[r²SCAN+rVV10 with PBEsol's Born charges and ε∞] (Er, H) co-doped rutile TiO2 (1 Ti-site Er and 1 interstitial H in 16 f.u.), most stable of the configurations considered, sp. gr. P1, a ≤ b (ideal rutile axes), single domain at 0 K, cell fixed at its stress-free shape and volume (remark: this method missed its lab check; the rutile cell can't hold a distortion that may lower it; the cell is polar, so this may be a frozen ferroelectric's response; undoped rutile TiO2 comes out much too soft): lowest principal static permittivity = 166, middle principal static permittivity = 218, highest principal static permittivity = 306
[ωB97M-V/C-PCM//B3LYP-D4] In-As bond-breaking step in wet etching of InAs (modeled by the In(OH)2(H2O)-AsH2 cluster) by liquid water, microsolvated by 3 additional waters, hydrolysis in pure water (remark: this method missed its lab check; the metal has fewer neighbors than in many solids, so may react far more easily than its film; the metal may hold too few waters; ωB97M-V's barriers on metals are below measured ones): Gibbs energy barrier at 25 °C (largest rise from the reactants or any minimum reached first) = 126.1 kJ/mol, log10 of the Eyring rate per bond in s⁻¹ (25 °C, in pure water) = -9.3
[rev-vdW-DF2//r²SCAN+rVV10] β-ZrF4 (100) facet, ligand transfer F* + B(CH3)3 → CH3* + BF(CH3)2, which hands CH3 to a top Zr atom (originally bonded to 6 F), surface unit cell of 1.54 nm² (remark: r2SCAN+rVV10 missed its lab check on barriers; a lower path may exist): activation barrier (from the adsorbed state) = 0.57 eV, transition-state energy (relative to the separated reactants) = 0.35 eV, reverse barrier (from the adsorbed products) = 0.18 eV, overall barrier (largest rise from any state to a later one, desorption included) = 1.04 eV
[HSE06-D3(BJ)] α-cristobalite SiO2(101) surface with 4.9 single silanol groups per nm², band of the antisymmetric Si-O stretch of O bonded to two Si (one mode per cell) at the reacting site before the step O-SiMe3* + SiCl4 → O-SiCl3* + SiMe3Cl (earlier: SiMe3(NMe2) binds at O-H and loses NMe2 as HNMe2), 1.6 nm² supercell (remark: not checked against measurements): infrared intensity (per cell, field normal to the surface) = 370 km/mol
[r²SCAN+rVV10] (Zn, Zr)-codoped w-GaN with Zn on 8.33% and Zr on 8.33% of cation sites, (0001) film, +2% epitaxial strain, one Ga40Zn4Zr4N48 SQS supercell (remark: not checked against measurements): static permittivity perpendicular to c (at fixed strain) = 11.04, static permittivity along c (at fixed strain) = 13.71
[DFT-HSE06] zinc-blende GaAs, selenium atom occupying an arsenic lattice site adjacent to the gallium vacancy (Se_As–V_Ga), charge 0, spin 1, about Cs symmetry, nucleus: As with 4 Ga at 2.45 to 2.47 Å, 4.08 Å from the atom with the most spin, mean of 2 alike (remark: the ground state is unsure; the isotropic part lacks core polarization; in a test radical the isotropic part was over 25% off the all-electron value): isotropic ⁷⁵As hyperfine coupling a = 8.59 MHz, axial ⁷⁵As hyperfine coupling b (A∥ = a + 2b) = 9.13 MHz
[r²SCAN on HSE06 geometries] bixbyite In2O3, iridium atom occupying an indium lattice site (Ir_In), charge +2, spin 1, on the In site with 6 O at a mean 2.18 Å, about Ci symmetry, nucleus: In with 6 O at 2.10 to 2.37 Å, 3.37 Å from the atom with the most spin, mean of 2 alike: quadrupole coupling eQVzz/h of ¹¹⁵In = -160 MHz, net spin on the atom (in its Voronoi cell) = 0.011 electrons
[HSE06 on r²SCAN geometries] amorphous multicomponent oxide with In, Ga and Zn cations in a mole ratio of 3:2:1, O atom (bonded to 1 In, 1 Ga and 1 Zn; 2.63 Å from the defect) at an O vacancy holding one H (charge +1; as H on metal; the missing O was bonded to 1 In and 2 Ga; nearest metals Ga at 1.7 Å, Ga at 2.1 Å, In at 2.5 Å, Ga at 3.0 Å and Zn at 3.6 Å) (remark: such values missed their lab check; a learned potential made the glass): quadrupole coupling C_Q of ¹⁷O = 6.06 MHz
[HSE06 ΔSCF on r²SCAN geometries] amorphous multicomponent oxide with In, Ga and Zn cations in a mole ratio of 3:1:1, O atom (neighbours Zn at 1.84 Å (which has 4 O), Ga at 1.87 Å (4 O), In at 2.16 Å (6 O); 2.16 Å from the defect) at an O vacancy (charge +2; the missing O was bonded to 1 In, 1 Ga and 1 Zn; nearest metals In at 2.1 Å, Ga at 2.1 Å, Zn at 2.4 Å, In at 3.2 Å and Ga at 3.3 Å) (remark: not checked against measurements; a learned potential made the glass; without the cell's charged background, about 0.2 eV higher per unit of positive charge): core-level O 1s binding-energy shift (relative to its element's mean in the defect-free film) = 0.29 eV
[optB88-vdW//rev-vdW-DF2] CC(O)CHC(C)O on η2-CuAl(001), Al/Cu termination, axes chosen so that b < c < a (remark: the same calculation in rev-vdW-DF2 missed its lab check): formation energy (against CH4(g), H2O(g) and H2(g)) = 6.48 eV
[optB88-vdW//rev-vdW-DF2] the reaction Zr(CH3CH(CH2)CH3)I3* + H* → ZrI3* + CH3CH(CH3)CH3* on Al-terminated D023-ZrAl3(110) (remark: this method puts whole depositions too far uphill): reaction energy (each species adsorbed separately) = -0.05 eV
[DFT (LDA)] an NbOI2-type monolayer of NbOI2, at +1% biaxial strain, relaxed from a polar start (remark: not checked against measurements): 2D stress along the metal-oxygen chain axis (positive if tensile) = 1.90 N/m, 2D stress along the halogen-bridged axis (positive if tensile) = 0.72 N/m
[ωB97M-V/C-PCM//B3LYP-D4] scission of the Si-N bond of SiF3-N(SiH3)2 (a Si3N4 model cluster) by HF2⁻ in aqueous solution, extra explicit waters: 6, etchant: 1 M, mechanism: associative (remark: this method missed its lab check; the change with temperature is unreliable; rough, as its top isn't a saddle; ωB97M-V's Si-N barriers are far below those from measured etch rates): log10 of the Eyring rate per bond in s⁻¹ (80 °C, 1 mol/L of etchant) = 5.6
[r²SCAN on HSE06 geometries] hexagonal GaN, silver in an interstitial position (Ag_i), charge +2, spin 1/2, about Cs symmetry, nucleus: N with 3 Ga at 1.90 to 2.01 Å and 1 Ag at 2.07 Å, with the most spin: quadrupole coupling eQVzz/h of ¹⁴N = 3.50 MHz, net spin on the atom (in its Voronoi cell) = 0.550 electrons
[DFT-r2SCAN] amorphous In-Zn oxide (In:Zn = 1:5), In atom (bonded to 6 O at 2.14 to 2.30 Å), defect-free, quenched sample 4 (remark: such values missed their lab check, which had only other elements; a learned potential made the glass): quadrupole coupling C_Q of ¹¹⁵In = -88 MHz, field-gradient asymmetry η = 0.48
[HISS] C_i near SiO2/4H-SiC on the polar (0001) and (0001̄) faces (model 3), 1.5 Å into the 4H-SiC from interface 1, the Si face, (0001), of 4H-SiC against SiO2, bonded to 2 C + 1 Si at charge +2, bonded to 1 C + 3 Si at charge -2, Fermi level at the VBM of 4H-SiC, against graphite (remark: one site in one model; not checked against measurements): formation energy (charge +2) = 2.65 eV, formation energy (charge 0) = 4.52 eV
[DFT-r2SCAN] In-Zn-O in the amorphous phase (In:Zn at. ratio 1:2), O atom (bonded to 2 In and 2 Zn; 2.95 Å from the defect) at an O vacancy (charge +2; the missing O was bonded to 2 In and 2 Zn; nearest metals Zn at 2.2 Å, In at 2.5 Å, Zn at 2.6 Å, In at 2.6 Å and Zn at 3.3 Å) (remark: not checked against measurements; a learned potential made the glass; without the cell's charged background, about 0.2 eV higher per unit of positive charge; with the core hole its sign may differ): initial-state O 1s binding-energy shift (relative to its element's mean in the defect-free film) = 0.15 eV, initial-state O 1s binding-energy shift (relative to the same atom without the defect) = 0.25 eV
[r²SCAN with HSE06 band edges] O6 Pb2 Ti1 Zr1 (R3m, No. 160), niobium atom occupying a lead lattice site (Nb_Pb), substitutional site 3a, coordination number 9 with O ligands, mean bond length at the site 2.77 Å: lowest stable charge = -1 e
[DFT-r2SCAN] In-Ga-O in the amorphous phase (In:Ga at. ratio 3:1), 13 O atoms (those within 4 Å of the defect) at an O vacancy (charge +2; the missing O was bonded to 3 In and 1 Ga; nearest metals In at 1.9 Å, In at 2.2 Å, Ga at 2.4 Å, In at 2.6 Å and In at 3.3 Å) (remark: not checked against measurements; a learned potential made the glass; without the cell's charged background, about 0.2 eV higher per unit of positive charge): mean initial-state O 1s binding-energy shift (relative to the same atoms without the defect) = 0.48 eV
[HSE06 on r²SCAN geometries] amorphous multicomponent oxide with In, Ga and Zn cations in a mole ratio of 5:1:3, Zn atom (bonded to 5 O at 2.01 to 2.23 Å), defect-free quenched configuration #5 (remark: such values missed their lab check; a learned potential made the glass): quadrupole coupling C_Q of ⁶⁷Zn = 9.0 MHz
[HISS] O_i in a-In-Ga-O (In:Ga = 1:2), at the position where it settles into a peroxide moiety at charge 0, one O bridging Ga atoms at 1.91 and 1.94 Å, the other bridging Ga atoms at 1.99 and 2.03 Å (remark: a learned potential made the glass; not checked against measurements, and a related check on crystals missed; a single hole may be bound too weakly; one site in one model; includes a lasting rearrangement of the glass): transition level below conduction band (0/-1) = 1.06 eV
[rev-vdW-DF2] reaction MoH(NH3)Cp2* → Mo(NH3)Cp2* + H* on Mo/N-terminated β-Mo2N(001): Mo-H distance in the transition state (breaking bond) = 2.38 Å, magnitude of the transition state's imaginary frequency (rigid slab) = 477 cm-1, net Bader charge on the adsorbate in the transition state = -1.61 e, zero-point correction to the forward barrier = -0.08 eV
[r²SCAN+rVV10 on rev-vdW-DF2 geometries] unmodified palladium (111), ordered monolayer of the phosphonic acid C4H11O3P (R-PO(OH)2 → RPO3H* + ½ H2, R = butyl), Γ = 3.81 molecules nm⁻², 1/cell (remark: not checked against measurements; r2SCAN+rVV10's magnetism here may be an artefact): reaction energy per molecule (from the uncoated surface and the gas, negative if favourable) = -1.53 eV, work function of the uncoated surface = 5.34 eV
[DFT-PBEsol] amorphous InGaZnO4 surface carrying 6.9 × 10¹⁴ OH/cm², band of the antisymmetric W-F stretch of F bonded to W (one mode per cell) at the reacting site before the step O-H* + O-WF5* → (O)2WF4* + HF (earlier: WF6 binds at O-H and loses F as HF), 1.2 nm² supercell (remark: one small patch, and a learned potential made the glass): mean length of the stretching bonds = 1.914 Å
[DD-PBE0 on HSE06 geometries] monoclinic HfO2 (P21/c), C on O's site next to Mg on Hf's site, charge +1, spin 1/2, on the O site with 3 Hf at a mean 2.08 Å, about C1 symmetry, nucleus: Hf with 7 O at 2.01 to 2.27 Å and 1 C at 2.66 Å, 2.66 Å from the atom with the most spin: net spin on the atom (in its Voronoi cell) = 0.006 electrons
[LAK on r²SCAN geometries] In-Zn-O in the amorphous phase (In:Zn at. ratio 5:1), O atom (bonded to 4 In; 3.94 Å from the defect) at an O vacancy with one H 2.3 Å away (charge -1; as H on metal; the missing O was bonded to 1 In and 2 Zn; the metals nearest to the vacant site are Zn at 1.5 Å, Zn at 1.6 Å, In at 1.8 Å, In at 3.0 Å and In at 3.7 Å) (remark: such values missed their lab check; a learned potential made the glass; it may ionize in a larger cell; metals trap two of the electrons, and in HSE06 such forms are almost never as stable as charge +1): quadrupole coupling C_Q of ¹⁷O = 1.82 MHz
[rev-vdW-DF2] the reaction Mo(PhEt)2* → Mo(PhEt)* + PhEt* on Mo(110) precovered with 1.1 PhEt per nm², 1.75 nm² cell, PhEt: ethylbenzene (remark: this method missed its lab check on clean surfaces' barriers; the clean surface's value is doubtful; only an estimate, as no saddle converged): energy of the transition state less that on the clean surface, both relative to the gas = 0.41 eV
[optB88-vdW//rev-vdW-DF2] surface reaction SiH2Cl_ads → SiHCl_ads + H_ads on C54-type TiSi2(131) terminated by both Si and Ti atoms (axis convention a < b < c) (remark: the same calculation in rev-vdW-DF2 missed its lab check): activation barrier from the adsorbed reactant = 0.38 eV
[r²SCAN molecular dynamics] monolayer MoS2 with an areal density of 8.6 nm⁻² of F substituted on the S sublattice, recoil ejection of MoF from the surface, 10.65 eV recoil along the outward surface normal applied to MoF as a unit, bridging ligands included, 3 Mo-S, 2 Mo-F and 2 F-Mo surface bonds, Mo 1.90 Å beneath the topmost atom, 1.40 nm² supercell, T = 0 K, single MD trajectory: angle of its flight from the normal (as the MoF2 comes clear) = 21 degrees, kinetic energy of its lateral motion (as the MoF2 comes clear) = 0.12 eV, kinetic energy of its rotation and vibration (as the MoF2 comes clear) = 0.51 eV, kinetic energy of the slab (as the MoF2 comes clear) = 1.28 eV, largest displacement in the slab (as the MoF2 comes clear) = 0.79 Å
[B3LYP-D4/C-PCM] cleavage of the Si–Ge bond by aqueous NH2O⁻ in the SiH(GeH3)(OH)-GeH3 cluster model of SiGe, extra explicit waters: 3, etchant: 1 M, mechanism: associative (remark: this method missed its lab check; ωB97M-V's barriers for Ge and SiGe are far above those from measured etch rates): Gibbs energy rise at 25 °C (between the two points that set ωB97M-V's barrier) = 51.3 kJ/mol
[r²SCAN+rVV10] initially bare α-Al2O3(1-102), after replacing 6.6 O per nm² by S, 1.22 nm² cell (remark: a rebuilt layer, which a real surface needn't reach; from a provisional projection): mean S-Al ICOHP (added S bonded to 3 Al) = -4.82 eV, mean S-Al bond order ICOBI (added S bonded to 3 Al) = 0.66
[ωB97M-V//r²SCAN+rVV10] fluorinated (-111) facet of m-ZrO2 carrying 18.0 F per square nanometre, ligand transfer F* + AlCl(CH3)2 → Cl* + AlF(CH3)2, which hands Cl to a top Zr atom (originally bonded to 5 F and 3 O; already with 1 Cl in place of as many F), surface unit cell of 1.33 nm² (remark: not checked against measurements; the starting surface has a lower form; the surface is metastable, as it has a lower form): energy of the most strongly bound state found (relative to the separated reactants) = -1.90 eV